2H-AlP; r2SCAN+rVV10; bulk modulus 92 GPa; vs observed: AlP (F-43m): bulk modulus 95 GPa